First-principles data

Task: estimate the r2SCAN meta-GGA result for Au1 Ga3 Sr2 (#25).
Answer: plasma frequency 3.48 eV, rms Fermi velocity 6.47 ×10⁵ m/s, resistivity times mean free path 29.2 ×10⁻¹⁶ Ω m², lowest plasma frequency 2.15 eV, highest plasma frequency 3.99 eV and resistivity times mean free path along best axis 21.3 ×10⁻¹⁶ Ω m²

Task: estimate the r2SCAN meta-GGA result for Al1 Na1 O1 Se1 (#26).
Answer: volume 19 Å³/atom

Task: estimate the r2SCAN meta-GGA result for Au1 Pt1 Sn2 (#59).
Answer: electrons per atom (filled shells, Pt 5d) 9.1, band centre from the Fermi level (filled shells, Pt 5d) -3.78 eV, electrons per atom (filled shells, Au 5d) 9.7, band centre from the Fermi level (filled shells, Au 5d) -4.52 eV, electrons per atom (filled shells, Sn 5s) 1.6 and band centre from the Fermi level (filled shells, Sn 5s) -7.32 eV

Q: What does r2SCAN meta-GGA give for Ru1 Y1 Zn2 (#11)?
A: The states at the Fermi level is 0.55 per eV per atom.